K$_{4}$CrPtF$_{12}$ (R$\bar{3}$m, rhombohedral) by GGA-PBE -> volume per atom 16.9 Å3/atom